According to r2SCAN+rVV10, a free-standing (110) slab of tetragonal (P42/nmc) HfO2 with 6 cation layers (orientation referred to a 3.6 Å × 3.6 Å × 5.2 Å cell, in-plane strain εxx = εyy = -3%, uncovered faces) (remark: not checked against measurements; it may have no barrier to the lower form; only metastable) has a mean QTAIM charge of the cations in cation plane 1 from the surface (top and bottom averaged) of 2.58 e, a mean QTAIM charge of the cations in cation plane 2 from the surface (top and bottom averaged) of 2.66 e and a mean QTAIM charge of the cations in cation plane 3 from the surface (top and bottom averaged) of 2.66 e.

At the r2SCAN+rVV10 level, a freestanding (101)-oriented ZrO2 thin film 8 cation layers thick, cut from the ferroelectric orthorhombic Pca2_1 phase (top and bottom surfaces each with 2 adsorbed H2O per 37 Å² cell, polar direction c) (remark: not checked against measurements; it may have no barrier to the lower form; only metastable) shows a mean Bader charge of the cations in cation layer 1 from the face the polarization points toward of 2.67 e, a mean Bader charge of the cations in cation layer 2 from the face the polarization points toward of 2.67 e, a mean Bader charge of the cations in cation layer 3 from the face the polarization points toward of 2.68 e, a mean Bader charge of the cations in cation layer 4 from the face the polarization points toward of 2.68 e, a mean Bader charge of the cations in cation layer 5 from the face the polarization points toward of 2.68 e and a mean Bader charge of the cations in cation layer 6 from the face the polarization points toward of 2.68 e.

At the r2SCAN+rVV10 level, a freestanding (111)-oriented Hf0.5Zr0.5O2 thin film 5 cation layers thick, cut from the ferroelectric orthorhombic Pca2_1 phase (c-axis polarization, Hf and Zr occupying alternate planes, 1×2 lateral cell, adsorbed F⁻ on the positive face and F on O sites on the negative face, each at a coverage of 3 per 91 Å²) (remark: not checked against measurements) shows a mean Bader charge of the cations in cation layer 1 from the face the polarization points toward of 2.66 e, a mean Bader charge of the cations in cation layer 2 from the face the polarization points toward of 2.67 e, a mean Bader charge of the cations in cation layer 3 from the face the polarization points toward of 2.67 e, a mean Bader charge of the cations in cation layer 4 from the face the polarization points toward of 2.67 e and a mean Bader charge of the cations in cation layer 5 from the face the polarization points toward of 2.66 e.